Simulation summary

Formula	Symmetry	Case	Method	Result
Ti3WN2	#74	-	PBEsol	lowest Γ-point phonon frequency excluding acoustic modes (imaginary reported as negative) -51.76 cm-1
CdMg4S2Se3	#160	-	PBEsol	lowest Γ-point phonon frequency excluding acoustic modes (imaginary reported as negative) 31.79 cm-1; mean clamped-ion dielectric constant 4.915; polarization-averaged long-wavelength refractive index 2.217; Δn (ne − no) -0.014
Sn3Ge2C	#119	-	HSE06	lowest Γ-point phonon frequency excluding acoustic modes (imaginary reported as negative) 52.45 cm-1
Al5AsSb4	#44	at 1 GPa	r²SCAN	lowest Γ-point phonon frequency excluding acoustic modes (imaginary reported as negative) 58.49 cm-1; average lattice thermal conductivity at 300 K 36.91 W m-1 K-1; average lattice thermal conductivity of the isotopically pure crystal at 300 K 37.78 W m-1 K-1
CoAl	#198	-	EAM (force field)	lowest Γ-point phonon frequency excluding acoustic modes (imaginary reported as negative) 66.87 cm-1
YPd5Sn	#123	-	PET-OMAD-S (machine-learned potential)	lowest Γ-point phonon frequency excluding acoustic modes (imaginary reported as negative) 94.33 cm-1
Nb5Pt	Cmmm	-	PET-OMat-S (machine-learned potential)	lowest Γ-point phonon frequency excluding acoustic modes (imaginary reported as negative) 91.61 cm-1
Y2In2S	#166	+2% biaxial strain in the (0001) plane	r²SCAN	lowest Γ-point phonon frequency excluding acoustic modes (imaginary reported as negative) 47.69 cm-1
SrZnO2	#166	-	SevenNet-l3i5 (machine-learned potential)	lowest Γ-point phonon frequency excluding acoustic modes (imaginary reported as negative) 112.8 cm-1
Pt5Cd	Cmmm	-	PET-OMAD-S (machine-learned potential)	lowest Γ-point phonon frequency excluding acoustic modes (imaginary reported as negative) 92.79 cm-1
Ti5Ir	#65	-	PBEsol	lowest Γ-point phonon frequency excluding acoustic modes (imaginary reported as negative) -48.68 cm-1
Sn2SSe3	#164	on the lattice of Pt2SSe3	r²SCAN+rVV10	lowest Γ-point phonon frequency excluding acoustic modes (imaginary reported as negative) 66.13 cm-1